Simulation summary

According to DFT-PBEsol, Hf<sub>6</sub>CN<sub>2</sub> [P-31m, #162] has a V/N of 15.4 Å³/atom.
At the DFT-PBEsol level, a (110) film of Ru2Rh2NiAl5 (about 8 Å thick) shows a workfunction of 4.82 eV.